At the r2SCAN ΔSCF on r2SCAN+rVV10 geometries level, a C atom (in C14H16Ru; bonded to 3 H and C; one of 2 alike) of reacted Ru(EtCp)2 (split into C14H16Ru (on Ru) and 2 × H (on Ru)) on clean (0001) surface of ruthenium (coverage 0.99 per nm²) (remark: its lab check passed, but had no case like this; other products may be lower; the hole is probably overscreened in this small cell; a charge-transfer final state, so the main line may lie higher) shows a core-level C 1s binding energy (from the Fermi level, calibrated to one measured line) of 285.44 eV.